Computed values

| formula | system | method | remark | binding energy (positive if bound) relative to interstitial H 3.5 Å into the 3C-SiC (Fermi level at the VBM of 3C-SiC) [eV] | binding energy (positive if bound) relative to interstitial H 3.5 Å into the 3C-SiC (Fermi level at mid-gap of 3C-SiC) [eV] | binding energy (positive if bound) relative to interstitial H 3.5 Å into the 3C-SiC (Fermi level at the CBM of 3C-SiC) [eV] |
|---|---|---|---|---|---|---|
| a Si dangling bond (backed by two C and one O) with added H near the interface of SiO2 on 3C-SiC(001) | 0.8 Å into the 3C-SiC from interface 2 | HSE06 hybrid DFT | one site in one model; a lower structure may be missing; this method missed its lab check | -0.18 | 2.04 | 2.99 |